DFT results

rev-vdW-DF2 run on adsorbed PFO on Ru(0001) finished: shortest bond from adsorbate O to surface Ru = 2.14 Å, shortest bond from adsorbate P to surface Ru = 2.30 Å, O-P bond length within the adsorbate = 1.56 Å, P-F bond length within the adsorbate = 1.59 Å
r²SCAN run on CuAl₂ intermetallic (space group I4/mcm), interstitial H paired with interstitial O, modelled in a 96-site supercell of the θ phase (remark: not checked against measurements; only an order of magnitude, with no vibrational entropy) finished: log10 of the equilibrium pairing constant (the pairs' concentration over the product of the lone atoms', all per host atom, in dilute solution at 100 °C) = 2.4, log10 of the equilibrium pairing constant (the pairs' concentration over the product of the lone atoms', all per host atom, in dilute solution at 400 °C) = 1.8